First-principles data

Formula, Space group, Theory, Result
CsLaO12P4, P21, DFT-r2SCAN, elastic constant (C44) 30.5 GPa; elastic constant (C55) 21.4 GPa; elastic constant (C66) 24.3 GPa; elastic constant (C15) 2.5 GPa; elastic constant (C25) 7.5 GPa; elastic constant (C35) -0.9 GPa
Cd3HgS4, Pmn21, r²SCAN+rVV10 and r²SCAN, elastic constant (C44) 13.0 GPa; elastic constant (C55) 13.0 GPa; elastic constant (C66) 14.2 GPa
CdTe, P6422, r²SCAN+rVV10 and r²SCAN, elastic constant (C11) 68.3 GPa; elastic constant (C12) 31.8 GPa; elastic constant (C13) 39.6 GPa; elastic constant (C33) 78.6 GPa; elastic constant (C44) 19.8 GPa
SiSe, Cmc21, r²SCAN+rVV10 and r²SCAN, elastic constant (C11) 152 GPa; elastic constant (C12) 17.4 GPa; elastic constant (C13) 3.0 GPa; elastic constant (C22) 27.7 GPa; elastic constant (C23) 6.9 GPa; elastic constant (C33) 102 GPa
Al2GeO7Sr2, P21, DFT-r2SCAN, elastic constant (C46) -0.2 GPa
GeO4Ti, I-4m2, DFT-r2SCAN, elastic constant (C11) 368 GPa; elastic constant (C12) 122 GPa; elastic constant (C13) 153 GPa; elastic constant (C33) 264 GPa; elastic constant (C44) 65.6 GPa; elastic constant (C66) 71.6 GPa
Dy3GaNiS7, P63, r²SCAN and HSE06, elastic constant (C11) 118 GPa; elastic constant (C12) 37.3 GPa; elastic constant (C13) 48.8 GPa; elastic constant (C33) 116 GPa; elastic constant (C44) 41.2 GPa
As4Mg2SiSn, I-4, r²SCAN+rVV10 and r²SCAN, elastic constant (C11) 89.5 GPa; elastic constant (C12) 45.5 GPa; elastic constant (C13) 50.3 GPa; elastic constant (C33) 76.0 GPa; elastic constant (C44) 39.8 GPa; elastic constant (C66) 33.9 GPa
Cl5PbTl3, P41, r²SCAN+rVV10 and r²SCAN, elastic constant (C16) 1.4 GPa
AsLiO4Rb2, Cmc21, DFT-r2SCAN, elastic constant (C44) 11.0 GPa; elastic constant (C55) 7.9 GPa; elastic constant (C66) 8.2 GPa
La3N3O2Si, Fmm2, DFT-r2SCAN, elastic constant (C11) 227 GPa; elastic constant (C12) 111 GPa; elastic constant (C13) 86.8 GPa; elastic constant (C22) 253 GPa; elastic constant (C23) 101 GPa; elastic constant (C33) 225 GPa
AgAlSeTe, I212121, r²SCAN+rVV10 and r²SCAN, elastic constant (C11) 67.8 GPa; elastic constant (C12) 45.6 GPa; elastic constant (C13) 46.1 GPa; elastic constant (C22) 73.0 GPa; elastic constant (C23) 48.5 GPa; elastic constant (C33) 63.0 GPa